- Cs2SnI6 [Fm-3m]: PBEsol bulk modulus B_0 11 GPa
- HfTiB4 [Pmmm]: PET-OMAD-S (machine-learned potential) bulk modulus B_0 234 GPa